{"formula": "monoclinic gallium sesquioxide", "case": "Si_Ga–Zn_Ga, C1-symmetric defect at the 4-fold Ga site, q = +1", "xc": "r²SCAN", "average Si–O bond length over 4 bonds to the defect Si [Å]": 1.650, "net integrated spin magnetization [μB]": 1}